DFT results

Calculations on H2PO4⁻-assisted hydrolysis of the Si–N bond in Si(OH)3-NH2 (a silicon nitride cluster model) in aqueous solution (associative attack at 1 molar etchant, with 3 more water molecules included explicitly) with r2SCAN-D4/SMD//B3LYP-D4 (remark: this method missed its lab check; the change with temperature is unreliable; ωB97M-V's Si-N barriers are far below those from measured etch rates) yield a per-bond log10 TST rate (rate in s⁻¹) for 1 M etchant at T = 80 °C of 10.2 and a per-bond log10 TST rate (rate in s⁻¹) for 1 M etchant at T = 160 °C of 8.8.
Calculations on the aqueous oxidation of the Si-Si bond of SiH2(OH)-SiH2CH3 (a cluster model of carbon-doped silicon) by peracetic acid (microsolvated by 3 additional H2O, c(etchant) = 1 mol/L, oxidation in multiple steps) with ωB97M-V/C-PCM//B3LYP-D4 (remark: this method missed its lab check; the change with temperature is unreliable) yield a per-bond log10 TST rate (rate in s⁻¹) for 1 M etchant at T = 80 °C of -1.5.
With ωB97M-V/C-PCM//B3LYP-D4, we obtain for NH3-assisted hydrolysis of the Si–H bond of the silicon cluster model SiH(SiH3)2-H in aqueous solution (associative attack at 1 molar etchant, with 3 more water molecules included explicitly) (remark: this method missed its lab check; the change with temperature is unreliable) a per-bond log10 TST rate (rate in s⁻¹) for 1 M etchant at T = 80 °C of -3.4.
With LC-ωPBE-D3(BJ)/SMD//B3LYP-D4, we obtain for the aqueous cleavage of the Si-O bond of Si(OH)3-OH by HF with acetic acid (explicit solvation by 3 extra waters, 1 molar etchant in preassociated form, associative channel) (remark: this method missed its lab check; the change with temperature is unreliable) a log10 of the Eyring rate constant per bond (s⁻¹) at 80 °C and 1 M preassociated etchant of 3.7.
Calculations on the GeH(GeH3)(OH)-H + H2O2 reaction (Ge–H oxidation, aqueous, Ge cluster model) (oxidation by a one-step mechanism, 1 mol dm⁻³ etchant, 3 explicit water molecules added) with ωB97M-V/C-PCM//B3LYP-D4 (remark: this method missed its lab check; the change with temperature is unreliable; B3LYP-D4 and ωB97M-V disagree, so the saddle may be misplaced; probably too high, as this functional overestimates saddles with a long O-O bond; ωB97M-V's barriers for Ge and SiGe are far above those from measured etch rates) yield a per-bond log10 TST rate (rate in s⁻¹) for 1 M etchant at T = 80 °C of -12.9.
Calculations on Si–C scission (cluster: SiF3-CH3, model for: low-k OSG, etchant: aq. OH⁻) (no further explicit waters, etchant at 1 mol/L, associative path) with ωB97M-V/C-PCM//B3LYP-D4 (remark: this method missed its lab check; the change with temperature is unreliable; with so few waters the separated reactants lie too high, so the etchant seems too reactive) yield a per-bond log10 TST rate (rate in s⁻¹) for 1 M etchant at T = 80 °C of -9.8.
Calculations on the aqueous cleavage of the Ga-O bond of Ga(OH)2(H2O)-OGa(OH)2(H2O) (a cluster model of Ga2O3) by HF2⁻ (3 further explicit waters, etchant at 1 mol/L, a path on which the metal first binds the new group) with r2SCAN-D4/SMD//B3LYP-D4 (remark: this method missed its lab check; the change with temperature is unreliable; rough, as its top isn't a saddle; the metal has fewer neighbors than in many solids, so may react far more easily than its film; the metal may hold too few waters; ωB97M-V's barriers on metals are below measured ones; forms with a further bridge, which can be much lower, were left out) yield a per-bond log10 TST rate (rate in s⁻¹) for 1 M etchant at T = 80 °C of 9.7.
With LC-ωPBE-D3(BJ)/SMD//B3LYP-D4, we obtain for aqueous-phase Si–C scission by OH⁻ in the Si(OH)3-CH2SiH3 cluster model of SiC or SiCO (associative attack at 1 molar etchant, with 4 more water molecules included explicitly) (remark: this method missed its lab check; the change with temperature is unreliable; B3LYP-D4 and ωB97M-V disagree, so the saddle may be misplaced) a per-bond log10 TST rate (rate in s⁻¹) for 1 M etchant at T = 80 °C of -4.9.
With LC-ωPBE-D3(BJ)/SMD//B3LYP-D4, we obtain for the aqueous cleavage of the Si-N bond of Si(OH)3-NHSiH3 (a cluster model of silicon nitride) by acetic acid (3 further explicit waters, etchant at 1 mol/L, associative path) (remark: this method missed its lab check; the change with temperature is unreliable; ωB97M-V's Si-N barriers are far below those from measured etch rates) a per-bond log10 TST rate (rate in s⁻¹) for 1 M etchant at T = 80 °C of 3.6.
Calculations on Si–C bond cleavage by aqueous F⁻ in the low-k organosilicate cluster model SiF3-CH3 (associative attack at 1 molar etchant, with 4 more water molecules included explicitly) with ωB97M-V/C-PCM//B3LYP-D4 (remark: this method missed its lab check; the change with temperature is unreliable) yield a per-bond log10 TST rate (rate in s⁻¹) for 1 M etchant at T = 80 °C of -5.7.
With PBE0-D3(BJ)/SMD//B3LYP-D4, we obtain for the aqueous cleavage of the Ga-P bond of Ga(OH)2(H2O)-PH2 (a cluster model of GaP) by HF (2 further explicit waters, etchant at 1 mol/L, a path on which the metal first binds the new group) (remark: this method missed its lab check; the change with temperature is unreliable; the metal has fewer neighbors than in many solids, so may react far more easily than its film; the metal may hold too few waters; ωB97M-V's barriers on metals are below measured ones) a per-bond log10 TST rate (rate in s⁻¹) for 1 M etchant at T = 80 °C of 4.3.
Calculations on the aqueous SiH3-H + HF2⁻ reaction (Si-H bond broken) (associative attack at 1 molar etchant, with 3 more water molecules included explicitly) with ωB97M-V/C-PCM//B3LYP-D4 (remark: this method missed its lab check; the change with temperature is unreliable) yield a per-bond log10 TST rate (rate in s⁻¹) for 1 M etchant at T = 80 °C of 1.3.
Calculations on the aqueous cleavage of the Si-N bond of Si(OH)3-NH2 (a cluster model of silicon nitride) by OH⁻ (1 further explicit water, etchant at 1 mol/L, associative path) with PBE0-D3(BJ)/SMD//B3LYP-D4 (remark: this method missed its lab check; the change with temperature is unreliable; with so few waters the separated reactants lie too high, so the etchant seems too reactive; ωB97M-V's Si-N barriers are far below those from measured etch rates) yield a per-bond log10 TST rate (rate in s⁻¹) for 1 M etchant at T = 80 °C of 4.9.
With LC-ωPBE-D3(BJ)/SMD//B3LYP-D4, we obtain for the reaction in water in which the HO2⁻ anion oxidizes the Ge–H bond of Ge(OH)3-H (microsolvated by 3 additional H2O, c(etchant) = 1 mol/L, oxidation in multiple steps) (remark: this method missed its lab check; the change with temperature is unreliable; ωB97M-V's barriers for Ge and SiGe are far above those from measured etch rates) a per-bond log10 TST rate (rate in s⁻¹) for 1 M etchant at T = 80 °C of -6.6.
Calculations on the aqueous cleavage of the B-O bond of B(OH)2-OSi(OH)3 (a cluster model of borosilicate glass) by F⁻ with NH4⁺ (explicit solvation by 3 extra waters, 1 molar etchant in preassociated form, associative channel) with LC-ωPBE-D3(BJ)/SMD//B3LYP-D4 (remark: this method missed its lab check; the change with temperature is unreliable) yield a log10 of the Eyring rate constant per bond (s⁻¹) at 80 °C and 1 M preassociated etchant of 1.4.
Calculations on HF2⁻ attack on a Ge(OH)3-OGe(OH)3 cluster representing GeO2 with Ge–O bond rupture in aqueous medium (associative attack at 1 molar etchant, with 3 more water molecules included explicitly) with LC-ωPBE-D3(BJ)/SMD//B3LYP-D4 (remark: this method missed its lab check; the change with temperature is unreliable) yield a per-bond log10 TST rate (rate in s⁻¹) for 1 M etchant at T = 80 °C of 6.8.
Calculations on the aqueous cleavage of the Si-Si bond of Si(BH3⁻)(SiH3)(OH)-SiH3 (a cluster model of silicon with boron) by water (3 additional explicit water molecules, pure water, direct pathway without an adduct) with DLPNO-CCSD(T)/CBS//B3LYP-D4 plus ωB97M-V/SMD solvation (remark: this method missed its lab check; the change with temperature is unreliable) yield a per-bond log10 TST rate (rate in s⁻¹) in water alone at T = 80 °C of -6.9 and a per-bond log10 TST rate (rate in s⁻¹) in water alone at T = 160 °C of -4.7.
Calculations on the splitting of the SiF-Si bond by HF2⁻ at a (111)-type corner atom of a water-solvated ten-atom silicon cage with dangling bonds saturated by hydrogen (associative attack at 1 molar etchant, with 3 more water molecules included explicitly) with ωB97M-V/C-PCM//B3LYP-D4 (remark: this method missed its lab check; the change with temperature is unreliable) yield a per-bond log10 TST rate (rate in s⁻¹) for 1 M etchant at T = 80 °C of -1.8.
Calculations on HF attack on Ge(GeH3)3–OH (molecular model of germanium) in water with cleavage of the Ge–O bond (reactants plus 3 explicit H2O, etchant conc. 1 M, direct non-adduct route) with PBE0-D3(BJ)/SMD//B3LYP-D4 (remark: this method missed its lab check; the change with temperature is unreliable) yield a per-bond log10 TST rate (rate in s⁻¹) for 1 M etchant at T = 80 °C of -0.2.
Calculations on the oxidation by aqueous HO2⁻ of the Si-Si bond at a (100)-like SiH2-Si edge site of the H-terminated Si10 cage model of silicon (microsolvated by 3 additional H2O, c(etchant) = 1 mol/L, oxidation in multiple steps) with r2SCAN-D4/SMD//B3LYP-D4 (remark: this method missed its lab check; the change with temperature is unreliable) yield a per-bond log10 TST rate (rate in s⁻¹) for 1 M etchant at T = 80 °C of 6.8.
With LC-ωPBE-D3(BJ)/SMD//B3LYP-D4, we obtain for the aqueous cleavage of the Hf-N bond of Hf(NH2)3-NHHf(NH2)3 (a cluster model of a nitrogen-rich nitride of Hf) by HCl (3 additional explicit water molecules, 1 M preassociated etchant, incoming ligand binds to the metal first) (remark: this method missed its lab check; the change with temperature is unreliable; rough, as its top isn't a saddle; the metal has fewer neighbors than in many solids, so may react far more easily than its film; the metal may hold too few waters; ωB97M-V's barriers on metals are below measured ones; forms with a further bridge, which can be much lower, were left out) a log10 of the Eyring rate constant per bond (s⁻¹) at 80 °C and 1 M preassociated etchant of 3.8.
With DLPNO-CCSD(T)/CBS//B3LYP-D4 plus ωB97M-V/SMD solvation, we obtain for the aqueous cleavage of the Ge-Si bond of Ge(SiH3)(OH)2-SiH3 (a cluster model of SiGe) by F⁻ (2 further explicit waters, etchant at 1 mol/L, associative path) (remark: this method missed its lab check; the change with temperature is unreliable; ωB97M-V's barriers for Ge and SiGe are far above those from measured etch rates) a per-bond log10 TST rate (rate in s⁻¹) for 1 M etchant at T = 80 °C of -5.6.
With DLPNO-CCSD(T)/CBS//B3LYP-D4 plus ωB97M-V/SMD solvation, we obtain for the aqueous cleavage of the Ge-H bond of GeH(GeH3)2-H (a cluster model of germanium) by F⁻ (no further explicit waters, etchant at 1 mol/L, direct path with no adduct) (remark: this method missed its lab check; the change with temperature is unreliable; rough, as its top isn't a saddle; with so few waters the separated reactants lie too high, so the etchant seems too reactive; ωB97M-V's barriers for Ge and SiGe are far above those from measured etch rates) a per-bond log10 TST rate (rate in s⁻¹) for 1 M etchant at T = 80 °C of -5.8.
With ωB97M-V/C-PCM//B3LYP-D4, we obtain for the reaction in water in which Cl2 oxidizes the Si–H bond of SiH(SiH3)2–H (a molecular model of silicon) (oxidation by a one-step mechanism, 1 mol dm⁻³ etchant, 3 explicit water molecules added) (remark: this method missed its lab check; the change with temperature is unreliable) a per-bond log10 TST rate (rate in s⁻¹) for 1 M etchant at T = 80 °C of 2.8.